First-principles data

LuB2C2 (P4/mbm, No. 127), relaxed using the r2SCAN functional / r²SCAN + Boltzmann transport with a constant mean free path (remark: not checked against measurements) / three-axis average of the transverse orbital MR at a field-mean free path product of 100 T nm 0.92 % / three-axis average of the transverse orbital MR at a field-mean free path product of 1000 T nm 20 % / relative resistivity change from orbital motion in a longitudinal magnetic field, averaged over three axes at Bℓ = 100 T nm 0.30 % / relative resistivity change from orbital motion in a longitudinal magnetic field, averaged over three axes at Bℓ = 1000 T nm 9.3 %
protonolysis reaction InF3(g) + HI(g) → InF2I(g) + HF(g) / ωB97X-D3(BJ) / distance between the newly bonded In and I atoms in the first product 2.56 Å / BO_Mayer(In–I) of the new bond in product 1 1.17 / q_Hirshfeld(In) in product 1 0.76 e / r(H–F) for the bond formed in the second product 0.93 Å / Mayer bond order of the new H-F bond in the second product 0.97
β-Si3N4(0001) with 6.0 NH2 and 6.0 NH per nm², band of the skeletal bend at C bonded to Mo and O (mixed with the skeletal bend at Mo bonded to five C and N; the lower in wavenumber of 2 such; one mode per cell) at the reacting site after the step Mo(CO)6 → Mo(CO)5* + CO, 1.5 nm² cell / GGA-PBEsol (remark: such values missed their lab check in r2SCAN+rVV10; the product may have lower forms) / band position (harmonic approximation) 476 1/cm
reaction HI* → H* + I* on Al/Ni-terminated NiAl(110) precovered with 4.3 I per nm², 0.94 nm² of surface per periodic cell / rev-vdW-DF2 (remark: this method missed its lab check on clean surfaces' barriers; any barrier to entering the layer is left out; the top lies below the separated reactants or products) / apparent activation energy relative to the gas-phase reactant -0.29 eV
amorphous Ga2O3 (a-Ga2O3), Ga atom (bonded to 5 O at 1.87 to 2.06 Å), defect-free quenched configuration #3 / r²SCAN with semicore states (remark: such values missed their lab check; a learned potential made the glass) / ⁷¹Ga quadrupole coupling C_Q (eQV_zz/h) 12.1 MHz
gaseous GeCl2(NMe3), name: dichloro(trimethylamine)germanium / ωB97X-D3(BJ) / ZPE correction 3.456 eV
removal of one chlorine atom from an isolated SbOCl molecule to leave SbO / ωB97M-V//ωB97X-D3(BJ) (remark: not checked against measurements) / bond cleavage energy at 0 K 3.40 eV
TiTaN2 (I41/amd, No. 141), vacancy-mediated migration of cobalt, ordered alloy, substitutional on the N site, paired with a N vacancy / RPBE on r²SCAN geometries (remark: not checked against measurements; activation energies built on it missed their lab check) / E_m (3D) 2.23 eV / peak energy of the highest impurity–vacancy exchange step, measured from the most strongly bound impurity–vacancy pair 1.88 eV
gas-phase dissociation RuCp(allyl) → RuCp + allyl / ωB97M-V//ωB97X-D3(BJ) (remark: not checked against measurements) / bond cleavage energy at 0 K 3.79 eV
ZrO2 (polar orthorhombic Pca2₁) doped with Ca on 3.12% of the cation sublattice and charge-balanced by vacancies on 1.56% of O sites, ε_biax = -3%, (111) film, one Zr31CaO63 SQS, monodomain, axes: 1 long, 3 along P (P = 0 in fluorite) / r²SCAN (remark: not checked against measurements) / stiffness tensor element c11 402 GPa / stiffness tensor element c22 389 GPa / stiffness tensor element c33 375 GPa / stiffness tensor element c23 130 GPa / stiffness tensor element c13 137 GPa / stiffness tensor element c12 172 GPa
wurtzite gallium mononitride (P63mc, No. 186), lithium dopant on a gallium site, charge -1, spin 1/2, about C3v symmetry, nucleus: Ga with 4 N at 1.94 to 1.95 Å, 4.37 Å from the atom with the most spin, mean of 6 alike / r²SCAN on HSE06 geometries (remark: the isotropic part lacks core polarization; in a test radical the isotropic part was over 25% off the all-electron value) / isotropic hyperfine parameter a(⁶⁹Ga) -9.56 MHz / Ga-69 dipolar hyperfine constant A_dip (A∥ = A_iso + 2A_dip) 0.86 MHz
reactant complex of the gas-phase abstraction Ni(dmap)2 + H → Ni(CH3N(CH3)CH2CH(CH2)O)(dmap) + H2, doublet; dmap: 1-dimethylamino-2-propoxide / ωB97X-D3(BJ) / length of the C–H bond that is cleaved in the reaction 1.10 Å / C–H Mayer BO (bond cleaved in the reaction) 0.95 / internuclear distance R(H–H) of the bond created by the reaction 2.31 Å / bond order (Mayer) of the H-H bond created by the reaction 0.00